Computed values

* Si hopping along B(for Si⁰)-Si³⁺-O at a Si(001)/SiO2 interface, model A (entry 25: Si-Si 2.34 Å, Si-O-Si 140°): HSE06 (VASP, on relaxed structures) reaction energy ΔE for the diffusion step -0.742 eV, migration barrier E$_{m}$ 0.97 eV
* atomic oxygen on a +0.8% strained Co(0001) surface: r2SCAN (VASP) O chemisorption energy at 1/4 ML -2.85 eV, adsorption energy E$_{ads}$ of the O added between 1/4 and 1/2 ML -2.00 eV, adsorption energy of oxygen on increasing the coverage from 1/2 to 1 ML -1.21 eV, work function shift at 1/4 ML coverage 0.56 eV
* Al_Si at the a-Ni$_{0.50}$Si$_{0.50}$/Si contact (plane 2, site 3, 4 Si neighbours, sample 4): a tunnelling model on HSE06 with spin–orbit coupling log₁₀(ρ$_{c}$ in Ω·cm²) -9.29
* N diffusion hop via Si⁰–Si³⁺–O at the strained SiO$_{2}$/Si(001) interface (ε = +0.4%, model B, entry 5: d(Si–Si) = 2.34 Å, ∠Si–O–Si = 137°): PET-MAD (a learned potential) reaction energy ΔE for the diffusion step 6.27 eV, migration barrier E$_{m}$ 6.41 eV
* single neon diffusion step along Si⁰–Si³⁺–O in (110) Si–SiO$_{2}$ interface structure C (entry 40 with Si–Si = 2.34 Å and Si–O–Si = 140°): PET-MAD (a learned potential) defect formation energy relative to the atom in c-Si -2.65 eV, migration barrier E$_{m}$ 0.00891 eV
* W Σ13(510) GB + Si_i (site 1) + W vacancy (loose site): r2SCAN (our DFT code, on a learned potential's structure, transmission mesh ang: 180) RA 1.533 fΩ m²
* Cu Σ19(331) GB with Si substituting for Cu at the compressed site: r2SCAN (CP2K, on a learned potential's structure) RA 0.4757 fΩ m²
* O on Rh(111) exposed to 3.5 L O$_{2}$ at 300 K: BEEF-vdW (VASP) incremental adsorption energy per atom for the last O atoms -1.69 eV, adsorption energy averaged over all adsorbed O atoms -1.74 eV
* interstitial In in the amorphous film of an a-Ti$_{0.50}$Si$_{0.50}$/Si contact (site 2, 2 Ti and 7 Si neighbors, sample 25): DFT (r2SCAN) dopant-induced volume change 15.3 Å3, energy retained once the dopant has been removed 0.052 eV, absolute value of the volume change that persists after the dopant is removed 1.1 Å3
* Sb substituting for Si in atomic layer 2 of the interface between amorphous Ti$_{0.50}$Si$_{0.50}$ and Si (site 4, coordinated by 3 Ti and 3 Si, sample 14): r2SCAN (VASP, relaxed, cutoff ev: 420, force limit: 0.015, spin orbit: False) dopant segregation energy referenced to the bulk -0.742 eV, electron Schottky barrier shift Δφ$_{Bn}$ -0.0604 eV, dopant-induced volume change 13.8 Å3
* Ru (10$\bar{1}$1) grain boundary with substitutional S at the tight site: LDA (SIESTA, on a learned potential's structure, single-ζ) RA 0.7475 fΩ m²
* Ge migration along the O-Si⁴⁺-O path at the Si(110)/SiO$_{2}$ interface (model D, around site 28, Si-O-Si angles 158° and 135°): HSE06 (VASP, on relaxed structures) defect formation energy relative to the atom in c-Si 4.74 eV, migration barrier E$_{m}$ 0.11 eV
* Si hopping along Si³⁺-O-Si⁴⁺ at a Si(111)/SiO2 interface, model A (across 1: Si-O-Si 117°): PET-MAD (a learned potential) defect formation energy relative to the atom in c-Si 3.59 eV, migration barrier E$_{m}$ 1.06 eV
* carbon diffusion via the O–Si⁴⁺–O path around site 32 (∠Si–O–Si = 157° and 152°) in model B of the +4.0%-strained Si(001)/SiO$_{2}$ interface: PET-MAD (a learned potential) defect formation energy relative to the atom in c-Si 3.88 eV, reaction energy ΔE for the diffusion step 0.509 eV
* Ga substituting for Si in atomic layer 2 of the interface between amorphous Ti$_{0.33}$Si$_{0.67}$ and Si (site 4, coordinated by 1 Ti and 4 Si, sample 2): DFT (r2SCAN) dopant-induced volume change -1.32 Å3, energy retained once the dopant has been removed 0.00010 eV, absolute value of the volume change that persists after the dopant is removed 0.29 Å3
* σ-bond insertion of SiF$_{2}$ into FH$_{2}$Si–I: CCSD(T) at the basis limit complex binding energy 11.79 kJ mol⁻¹, insertion barrier ΔE‡ 35.81 kJ mol⁻¹, overall reaction energy -117.47 kJ mol⁻¹
* atomic oxygen on a +8% strained Pt(111) surface: BEEF-vdW (VASP) O chemisorption energy at 1/4 ML -1.57 eV, adsorption energy E$_{ads}$ of the O added between 1/4 and 1/2 ML -1.19 eV, adsorption energy of oxygen on increasing the coverage from 1/2 to 1 ML -0.576 eV, work function shift at 1/4 ML coverage 0.19 eV, perpendicular stretch frequency ν$_{⊥}$ of O adatoms at 1/4 ML 320 cm-1
* B_Si at the a-Ni$_{0.50}$Si$_{0.50}$/Si contact (plane 2, site 1, 4 Si neighbours, sample 2): PET-MAD (a learned potential, unrelaxed) dopant segregation energy referenced to the bulk -0.0862 eV
* As migration along the O-Si⁴⁺-O path at the Si(111)/SiO$_{2}$ interface (model D, around site 18, Si-O-Si angles 138° and 131°): PET-MAD (a learned potential) defect formation energy relative to the atom in c-Si 4.03 eV, reaction energy ΔE for the diffusion step 1.28 eV
* Σ9(221) CSL boundary in Rh with S inserted interstitially at site 1: PET-MAD (a learned potential) segregation energy per defect -1.33 eV, grain boundary excess volume 0.649 Å
* P_Si at the a-Ti$_{0.62}$(Si,Ge)0.38/Si$_{0.5}$Ge$_{0.5}$ contact (sample 1, plane 3, site 2, neighbours: 2 Ge, 2 Si): a tunnelling model on r2SCAN (VASP, unrelaxed) log₁₀(ρ$_{c}$ in Ω·cm²) -9.40
* COF$_{2}$-loss channel of H$_{2}$(H$_{3}$C)Si–OCF$_{3}$: ωB97M-V (PySCF, def2-TZVPD) activation barrier 1.380 eV, ΔE -0.007 eV
* Ru bicrystal boundary on (11$\bar{2}$3): r2SCAN (our DFT code, on a learned potential's structure, lead ang: 30) RA 0.6168 fΩ m²
* (10$\bar{1}$3) ruthenium grain boundary decorated with an interstitial S atom in void 1 and a substitutional C atom on the dilated lattice site: PET-MAD (a learned potential) segregation energy per defect -0.551 eV, grain boundary energy (GBE) -0.169 J m⁻², grain boundary excess volume 0.975 Å